When an arsenic–oxygen defect pair (As_Ge–O_i) in germanium (minimum-energy configuration at every charge state) is calculated with r2SCAN, the trace of the relaxation volume tensor for q = +1, EF at the VBM is 16.0 Å^3, the relaxation volume in charge state +1 with the Fermi level at the conduction band minimum is 23.5 Å^3, the minimum dE_f/dε over defect orientations for biaxial tensile strain in the (001) plane, q = +1, EF at the VBM is -99 meV/%, the max. slope of formation energy vs. (001) biaxial tensile strain across orientational variants of the defect, q = +1, EF = VBM is -91 meV/%, the lowest slope of formation energy vs. tensile strain among defect orientations, uniaxial stress along [110], charge +1, Fermi level at the valence band maximum is -85 meV/% and the max ∂E_form/∂ε for [110] uniaxial stress, tension positive, maximum taken over orientations, charge state q = +1, εF = VBM is -6 meV/%.

We ran binary-encounter-Bethe (BEB) theory on Hartree-Fock orbitals with an ωB97M-V threshold on gaseous Hf(NCO) (name: (isocyanato)hafnium) (remark: not checked against measurements; its ionization threshold is unsure; Hartree-Fock's electronic state may differ from DFT's) and found that its total ionization cross section at an incident electron energy of 50 eV is 9.34 Å², its total ionization cross section at an incident electron energy of 70 eV is 9.56 Å², its total ionization cross section at an incident electron energy of 100 eV is 9.16 Å², its total ionization cross section at an incident electron energy of 200 eV is 7.25 Å², its total ionization cross section at an incident electron energy of 500 eV is 4.30 Å² and its total ionization cross section at an incident electron energy of 1000 eV is 2.62 Å².

We ran rev-vdW-DF2 on a 3-layer stack of H-MoTe2 in AbA BcB CbC stacking (stacking listed bottom to top, anions in uppercase) (remark: not checked against measurements) and found that its van der Waals gap between the facing atomic planes of layers 1 and 2 from the bottom is 3.442 Å and its van der Waals gap between the facing atomic planes of layers 2 and 3 from the bottom is 3.403 Å.

When the gas-phase ion-pair formation e⁻ + Al(OMe)3 → Al(OMe)2⁺ + OCH3⁻ + e⁻ is calculated with B2GP-PLYP-D3(BJ)//ωB97X-D3(BJ) (remark: not checked against measurements), the thermodynamic threshold (T = 0 K) is 10.15 eV.

We ran HSE06-D3(BJ)//r2SCAN+rVV10 on the reaction Ge (second layer) + Si (top layer) → Ge (top layer) + Si (second layer) (direct exchange between the top two layers; the two bonded atoms swap places directly, with no adatom or vacancy to help) on unpassivated, adsorbate-free Si(001) surface, 2×1 (surface supercell of 2.36 nm²) (remark: not checked against measurements; a bare dimer is flat rather than buckled in some state) and found that its activation energy is 1.71 eV and its reverse barrier height Eb,rev is 1.79 eV.

We ran r2SCAN+rVV10 on AlN (wurtzite), Ca content 16.7% and Si content 16.7% of cation sites ((0001) film, εxx = εyy = -3%, single SQS cell (Al32Ca8Si8N48), single ferroelectric domain) (remark: not checked against measurements; functionals disagree widely) and found that its piezoelectric tensor element e33 is 0.47 C m⁻².

When the magnesium nickel germanide MgNiGe in Pnma is calculated with LAK (remark: not checked against measurements), the G/A (ballistic) across (111) is 0.579 ×10¹⁵ S/m² and the orientation-averaged ballistic conductance per unit area is 0.526 ×10¹⁵ S/m².

We ran ωB97M-V//ωB97X-D3(BJ) on the gas-phase dissociation InCl3(PMe3)⁺ (in loosely held pieces) → InCl3⁺ + PMe3 (remark: not checked against measurements) and found that its ΔE_diss(0 K) is 3.64 eV.

We ran HSE06 on r2SCAN+rVV10 geometries on wurtzite-type AlN ((0001) film, in-plane biaxial strain -2%, best (lowest) unconstrained path found for reversing P in 48 f.u.) and found that its computed electronic band gap (at the transition state) is 5.43 eV.

When a Zn atom (with a share of the trapped electrons; neighbours O at 1.93, 1.95 and 2.08 Å; nearest metal Ga at 2.53 Å; 1.68 Å from the defect) at an O vacancy (charge 0; the missing O was bonded to 1 In, 1 Ga and 1 Zn; nearest metals Ga at 1.6 Å, Zn at 1.7 Å, In at 2.3 Å, In at 3.0 Å and Zn at 3.1 Å) in amorphous InGaZnO_x (In/Ga/Zn molar ratio 4/2/3) is calculated with LAK ΔSCF on r2SCAN geometries (remark: not checked against measurements; a learned potential made the glass), the EB(Zn 2p) − ⟨EB(Zn 2p, defect-free film)⟩ is -0.20 eV.

We ran PBE0-D3(BJ)//ωB97X-D3(BJ) on the IrOI⁻ + I dissociation channel of electron attachment to an isolated IrOI2 molecule (remark: not checked against measurements; includes a large, rough spin-orbit shift; a ground state's spin is unsure) and found that its thermodynamic threshold (T = 0 K) is -0.24 eV.

When one impact of a neutral 25 eV H atom on single-layer MoS2 (incident along the normal, on a line that passes 1.44 Å from S at the top and 1.89 Å from S at the top, slab at 0 K) is calculated with RPBE molecular dynamics (remark: not checked against measurements; one trajectory, not a mean), the greatest recoil energy of any of the slab's atoms is 0.01 eV.